{"formula": "Al6Co2Cu3Ni", "sg": "Pm", "case": "uniaxially strained by +4.5% along [001]", "xc": "WC", "calculated bandgap energy [eV]": 0.00}
{"formula": "CaMg5Se6", "sg": "C2/m", "case": "-0.8% biaxial strain in the (100) plane", "xc": "HSE", "a [angstrom]": 6.813, "unit-cell parameter b [angstrom]": 11.67, "lattice constant c [angstrom]": 6.731, "ρ_calc [g/cm³]": 4.176, "mean nearest-neighbour (NN) spacing [angstrom]": 2.692, "shortest Se–X distance (X in the first shell) [angstrom]": 2.650}
{"formula": "LiMn2Rh3", "sg": "P4/mmm", "xc": "PET-OMat-S (machine-learned potential)", "Voigt–Reuss–Hill shear modulus [GPa]": 65.72, "VRH-averaged elastic modulus E [GPa]": 171.0, "elastic tensor component C11 [GPa]": 207.8, "elastic tensor component C12 [GPa]": 120.3, "elastic tensor component C13 [GPa]": 108.1, "elastic tensor component C33 [GPa]": 199.7}
{"formula": "Zr2CrAu", "sg": "P4/mmm", "xc": "GGA-PBEsol", "cell volume per atom [A^3/atom]": 17.8}
{"formula": "CSi8Sn", "sg": "R3m", "case": "at a pressure of 3 GPa", "xc": "MACE-MPA-0 (machine-learned potential)", "cell volume per atom [A^3/atom]": 19.1}
{"formula": "C4F6", "sg": "R-3m", "case": "at a pressure of 4.5 GPa", "xc": "r2SCANh", "calculated bandgap energy [eV]": 7.11}
{"formula": "CdCu2GeTe4", "sg": "I-4", "case": "-4.5% biaxial strain in (001), no Poisson relaxation", "xc": "SevenNet-l3i5 (machine-learned potential)", "strain energy per atom [meV per atom]": 40.72, "⟨σ_∥⟩ (tension positive) [GPa]": -5.487}
{"formula": "Al2Fe3Ti", "sg": "P4/mmm", "case": "under biaxial strain of -3.6% in the (001) plane", "xc": "MS2", "cell volume per atom [A^3/atom]": 11.9}
{"formula": "Fe3Pd4Si", "sg": "I4/mmm", "xc": "HISS", "remark": "not the ground state", "calculated bandgap energy [eV]": 0.00}
{"formula": "InGaAl4As4P2", "sg": "Cm", "xc": "MACE-MPA-0+D3(BJ) (machine-learned potential)", "lowest optical phonon frequency at Γ (imaginary shown as negative) [cm⁻¹]": 57.77}
{"formula": "AgCo7Ni2", "sg": "P3m1", "xc": "MACE-MPA-0 (machine-learned potential)", "K_0 [GPa]": 173}
{"formula": "C8H18N2Te4", "sg": "C2/m", "case": "at 1 GPa", "xc": "r2SCAN+D3(BJ)", "lowest optical phonon frequency at Γ (imaginary shown as negative) [cm⁻¹]": -56.74}